Computed values

SG4 gives ScTi3In3 (space group P6_3/m) (remark: doubtful: it includes the strain energy of another functional's geometry) an energy of formation of -0.23 eV per atom.
DFT-PBEsol predicts that In3GaAl4As8 (space group Pm) has a volume of 24.8 Å³ per atom.
DFT (LDA) predicts that the (110) surface of GeTe2 (space group I-42d) (16.4 Å film) has a surface energy of 0.46 J/m².
DFT-r2SCAN gives Nb substituting for Ti in TiMo5Pt2 (space group P-4m2) (1 in 4) a lattice constant a of 4.993 Å, a lattice constant c of 5.004 Å, a mean distance from the doped site to its 14 nearest neighbours of 2.922 Å and a change in volume per atom of 0.402 %.
DFT-PBEsol predicts that LaNbMnGe2 (space group I-4m2) has a lowest optical phonon at the zone centre (negative if imaginary) of 109.4 cm⁻¹.
PET-OMAD-S (machine-learned potential) predicts that NbPt2S3Te3 (space group Cm) (remark: doubtful: it includes the strain energy of another functional's geometry) has an energy of formation of -0.40 eV per atom.
BEEF-vdW predicts that the (110) surface of Ti2TaZn (space group P4/mmm) (6.8 Å film) has a theoretical band gap of 0.00 eV.
DFT-HSE06 gives Cr substituting for W in δ-WN (space group P-6m2) (1 in 18) (remark: doubtful) a substitution energy of -2.09 eV.
DFT-HSE06 gives normal spinel magnesium orthostannate (space group Fd-3m) a theoretical band gap of 3.84 eV.
DFT (LDA) gives the (010) facet of CaAgGe2 (space group Pnma) (d_slab = 10.8 Å) (remark: doubtful: it includes the strain energy of another functional's geometry) a surface energy of 1.11 J/m².
DFT-PBEsol gives the (100) facet of FeNi4 (space group C2/m) (d_slab = 7.1 Å) a density of states within about 0.2 eV of the Fermi level of 1.404 states/eV per atom, a spin polarisation near the Fermi level of -75.85 % and a largest spin moment on one atom of 2.744 μB.
DFT-r2SCAN gives Fe substituting for Ir in CaIrO3 (space group Cmcm) (1 in 6) a substitution energy of -1.90 eV.
DFT-r2SCAN gives the (001) facet of CaMn4Ge6 (space group I-42m) (d_slab = 8.7 Å) a density of states within about 0.2 eV of the Fermi level of 0.502 states/eV per atom, a spin polarisation near the Fermi level of -23.71 % and a largest spin moment on one atom of 3.577 μB.
PET-OMat-S (machine-learned potential) predicts that RhPt3Sb8 (space group R-3) has a bulk modulus of 106 GPa.
optB88-vdW predicts that the (010) facet of TaRh2 (space group Cmmm) (d_slab = 17.9 Å) has a work function of 4.57 eV.
DFT-PBEsol gives the (11-20) facet of SrAl2H2 (space group P-3m1) (d_slab = 9.0 Å) a distance between the film's outermost nuclei of 6.885 Å and a shortest distance between two atoms of 1.719 Å.